{"formula": "Zn4Ta2O9", "sg": "P-3c1", "xc": "G0W0 from r2SCAN (with r2SCAN's spin-orbit coupling added)", "calculated smallest direct gap from G0W0 with spin-orbit coupling [eV]": 5.29, "lowest direct bandgap relative to the fundamental bandgap (one-shot GW with spin-orbit interaction) [eV]": 0.10}
{"formula": "ordered Mg0.5Cd0.5GeP2", "sg": "I-4", "xc": "G0W0 from r2SCAN (with r2SCAN's spin-orbit coupling added)", "calculated smallest direct gap from G0W0 with spin-orbit coupling [eV]": 2.28, "lowest direct bandgap relative to the fundamental bandgap (one-shot GW with spin-orbit interaction) [eV]": 0.04}
{"formula": "Ti3SnO8", "sg": "P2", "xc": "G0W0 from r2SCAN (with r2SCAN's spin-orbit coupling added)", "calculated smallest direct gap from G0W0 with spin-orbit coupling [eV]": 3.72, "lowest direct bandgap relative to the fundamental bandgap (one-shot GW with spin-orbit interaction) [eV]": 0.00}
{"formula": "PbGa2O4", "sg": "Ama2", "xc": "G0W0 from r2SCAN (with r2SCAN's spin-orbit coupling added)", "calculated smallest direct gap from G0W0 with spin-orbit coupling [eV]": 5.36, "lowest direct bandgap relative to the fundamental bandgap (one-shot GW with spin-orbit interaction) [eV]": 0.00}